First-principles data

1. amorphous In-Zn-O with In:Zn = 1:1, O atom (bonded to 1 In and 3 Zn; 2.53 Å from the defect) at interstitial H (charge -1; as H on metal; nearest metals Zn at 1.6 Å, In at 1.9 Å, Zn at 2.4 Å, Zn at 2.7 Å and In at 2.8 Å): DFT-r2SCAN (remark: not checked against measurements; a learned potential made the glass; usually not the lowest form at this charge; without the cell's charged background, about 0.2 eV higher per unit of positive charge; with the core hole its sign may differ) initial-state chemical shift of the O 1s binding energy from its mean in the defect-free film 0.21 eV, initial-state ΔBE(O 1s) vs. the same atom without the defect 0.07 eV
2. α-cristobalite SiO2(101) with 4.9 single silanols per nm², band of the Si-O stretch of OH bonded to Si (mixed with the motion of the slab's own bonds; bend of OH bonded to Si; 3 modes per cell) at the reacting site after the step Hf-O-H* + HfCl4 → Hf-O-HfCl3* + HCl (earlier: HfCl4 binds at O-H and loses Cl as HCl, then H2O replaces the grafted group's Cl with OH, releasing HCl (three times)), 1.6 nm² cell: rev-vdW-DF2 (remark: the product may have lower forms) average bond length for the stretching mode 1.632 Å